Computed values

[DD-PBE0 on HSE06 geometries] bixbyite indium sesquioxide, magnesium atom occupying an indium lattice site complexed with a nitrogen atom occupying an oxygen lattice site (Mg_{In}–N_{O}), charge +1, spin 1/2, on the In site with 6 O at a mean 2.19 Å, about C1 symmetry, nucleus: In with 5 O at 2.12 to 2.24 Å and 1 N at 2.29 Å, 2.29 Å from the atom with the most spin (remark: the sign means little, as η is near 1): indium-115 quadrupole coupling constant eQV_zz/h = 110 MHz